First-principles data

Calculations on MgZn₂(AsO₄)₂ in P2₁/c with r²SCAN yield an average on-site force constant of Mg of 142 N/m, an average on-site force constant of Zn of 176 N/m, an average on-site force constant of As of 804 N/m and an average on-site force constant of O of 276 N/m. With r²SCAN, we obtain for Ta₄Ni₂C in Fd3̄m an average on-site force constant of Ta of 242 N/m, an average on-site force constant of Ni of 134 N/m and an average on-site force constant of C of 312 N/m.